First-principles data

An In atom (bonded to 5 O and 1 H; to 6 O without the defect; 2.01 Å from the defect) at an O vacancy holding one H (charge +1; as H on metal; the missing O was bonded to 1 In and 2 Ga; nearest metals Ga at 1.9 Å, In at 2.3 Å, Ga at 2.5 Å, Ga at 2.8 Å and Ga at 3.5 Å) in amorphous InGaO_x (In/Ga = 1/2) was studied in DFT (r2SCAN) (remark: not checked against measurements; a learned potential made the glass; without the cell's charged background, about 0.2 eV higher per unit of positive charge; with the core hole its sign may differ), where its initial-state contribution to the In 1s binding energy shift from the average over In atoms in the defect-free film equals -0.34 eV and its ΔE$_{B}$(In 1s, initial state) with respect to the same site in the defect-free cell equals 0.31 eV.

An In atom (bonded to 6 O; to 5 O without the defect; 3.42 Å from the defect) at an O vacancy holding two H (charge +2; as one H on metal and a hydroxyl; the missing O was bonded to 3 In; nearest metals In at 2.2 Å, In at 2.3 Å, In at 2.4 Å, In at 3.2 Å and In at 3.2 Å) in In$_{2}$O$_{3}$ (amorphous) was studied in DFT (r2SCAN) (remark: not checked against measurements; a learned potential made the glass; without the cell's charged background, about 0.2 eV higher per unit of positive charge; with the core hole its sign may differ), where its initial-state contribution to the In 1s binding energy shift from the average over In atoms in the defect-free film equals -0.25 eV and its ΔE$_{B}$(In 1s, initial state) with respect to the same site in the defect-free cell equals 0.00 eV.

An In atom (bonded to 5 O; to 6 O without the defect; 3.85 Å from the defect) at an O vacancy (charge +2; the missing O was bonded to 2 In and 1 Zn; nearest metals In at 2.4 Å, Zn at 2.6 Å, In at 2.8 Å, In at 3.0 Å and In at 3.1 Å) in amorphous InZnO_x (In/Zn = 2/1) was studied in DFT (r2SCAN) (remark: not checked against measurements; a learned potential made the glass; without the cell's charged background, about 0.2 eV higher per unit of positive charge; with the core hole its sign may differ), where its initial-state contribution to the In 1s binding energy shift from the average over In atoms in the defect-free film equals 0.01 eV and its ΔE$_{B}$(In 1s, initial state) with respect to the same site in the defect-free cell equals 0.20 eV.

Within DFT (r2SCAN), an In atom (bonded to 6 O; 2.32 Å from the defect) at interstitial H (charge +1; as a hydroxyl; nearest metals In at 2.3 Å, In at 2.6 Å, In at 2.7 Å, In at 2.9 Å and In at 3.3 Å) in amorphous mixed oxide of indium, gallium and zinc in the atomic proportions 3:1:1 (remark: not checked against measurements; a learned potential made the glass; includes a lasting rearrangement of the glass; without the cell's charged background, about 0.2 eV higher per unit of positive charge; with the core hole its sign may differ) is found to have an initial-state contribution to the In 1s binding energy shift from the average over In atoms in the defect-free film of 0.14 eV and a ΔE$_{B}$(In 1s, initial state) with respect to the same site in the defect-free cell of 0.32 eV.